Calculated properties

| formula | space group | system | theory | remark | result |
|---|---|---|---|---|---|
| ThNi | - | (100) slab, t ≈ 14 Å, outermost Th atoms replaced with Hf | PBEsol | - | electronic DOS in a window of about ±0.2 eV centered on the Fermi energy 1.023 states/eV per atom |
| hcp Au | - | (0001) surface plane, d$_{slab}$ = 21.9 Å | revPBE+D3(BJ) | - | electronic DOS in a window of about ±0.2 eV centered on the Fermi energy 0.311 states/eV per atom |
| ordered ReSi$_{0.5}$Ge$_{0.5}$ | P2$_{1}$, monoclinic | (1 0 0) surface plane, d$_{slab}$ = 9.7 Å | PBEsol | - | electronic DOS in a window of about ±0.2 eV centered on the Fermi energy 0.707 states/eV per atom |
| PtCuSn2 | Pnnm | - | PBEsol | - | electronic DOS in a window of about ±0.2 eV centered on the Fermi energy 0.373 states/eV per atom |
| B33 HfNi | - | (0 0 1) surface plane, d$_{slab}$ = 10.2 Å | PBE | - | electronic DOS in a window of about ±0.2 eV centered on the Fermi energy 0.799 states/eV per atom |
| L10 FePd | - | (1 1 0) surface plane, d$_{slab}$ = 5.7 Å | PBE | - | electronic DOS in a window of about ±0.2 eV centered on the Fermi energy 1.002 states/eV per atom; degree of spin polarisation around E$_{F}$ -72.40 %; largest local spin magnetic moment μ$_{spin}$ 3.170 μ_B |
| Sr$_{3}$CrN$_{3}$ | P6$_{3}$/m, hexagonal | (0001) surface plane, d$_{slab}$ = 7.8 Å | r2SCAN | doubtful: a reported test of magnetic order or of stability may not show what is said of it | electronic DOS in a window of about ±0.2 eV centered on the Fermi energy 0.273 states/eV per atom |
| InSn | C2/m, monoclinic | (0 1 0) surface plane, d$_{slab}$ = 5.1 Å | PBEsol | doubtful | electronic DOS in a window of about ±0.2 eV centered on the Fermi energy 0.453 states/eV per atom |
| 1T-TaS$_{2}$ | P$\bar{3}$m1, trigonal | atomically thin sheet, 3 monolayers | WC | - | electronic DOS in a window of about ±0.2 eV centered on the Fermi energy 0.487 states/eV per atom |
| B2 TaMo | - | (1 1 0) surface plane, d$_{slab}$ = 4.5 Å | PBEsol | - | electronic DOS in a window of about ±0.2 eV centered on the Fermi energy 1.323 states/eV per atom |
| Pt2Se3Te | P3m1 | - | LDA | - | electronic DOS in a window of about ±0.2 eV centered on the Fermi energy 0.326 states/eV per atom |
| CoSi$_{2}$ | - | (111) slab, t ≈ 9 Å, outermost Si atoms replaced with V | PBEsol | doubtful | electronic DOS in a window of about ±0.2 eV centered on the Fermi energy 0.505 states/eV per atom |